1. La3NbS5 [P6_3/mcm]: r²SCAN+rVV10 heat of formation -2.13 eV per atom
2. MgPdBi2 [Pm]: r²SCAN+rVV10 atomic volume 25.3 Å³/atom
3. Ga4Sb2O9 [Pbam]: r2SCAN meta-GGA theoretical bandgap 3.28 eV
4. sellaite (magnesium difluoride): SCAN total magnetic moment per atom 0.00 μ_B/atom
5. Si3As4 [P-43m]: r2SCAN meta-GGA total magnetic moment per atom 0.00 μ_B/atom
6. ScNbFe2SiP [P4/nmm]: r2SCAN meta-GGA atomic volume 14.3 Å³/atom
7. Cr15Ga [Pm-3m]: r2SCAN meta-GGA heat of formation -0.01 eV per atom
8. Ni2NbSi [Cm]: r2SCAN meta-GGA volumetric mass density 7.83 g cm⁻³, energy above the convex hull of competing phases 85 meV/atom, cohesion energy 5.65 eV per atom, electronic density of states at the Fermi level N(EF) 0.57 per eV per atom
9. NaNbTe2 [R-3m], double counting: fixed, bands: pbesol, kelvin: 600: PBEsol+DMFT at 600 K with a fixed double counting, paramagnetic Eg (DMFT, paramagnetic) 0.0 eV, correlation-induced mass enhancement calculated with DMFT 1.50, Sommerfeld parameter γ per f.u. in dynamical mean-field theory (DMFT) 6.3 mJ/(mol K²), DMFT long-time local moment along one axis in the paramagnetic state, maximum over sites 0.70 μ_B, largest DMFT instantaneous on-site magnetic moment (z component) 1.98 μ_B
10. HfNbFe3Rh [P4mm]: r²SCAN+DMFT at 600 K with a fixed double counting, paramagnetic Eg (DMFT, paramagnetic) 0.0 eV, largest DMFT instantaneous on-site magnetic moment (z component) 2.54 μ_B, DMFT long-time local moment along one axis in the paramagnetic state, maximum over sites 2.18 μ_B
11. Hf4Os3Au [Im-3m]: r2SCAN meta-GGA atomic volume 17.6 Å³/atom
12. Ti2Ga2N [R-3m]: r2SCAN meta-GGA theoretical bandgap 0.00 eV